BF3 adsorbed on bare CoSi2(111), ending in a Si-Co-Si trilayer (coverage 0.91 per nm², intact) was studied in r²SCAN+rVV10 (remark: at best metastable, as a reacted form is lower in r2SCAN+rVV10), where its net Bader charge on the adsorbate equals -0.06 e and its work function change on adsorption equals 0.02 eV.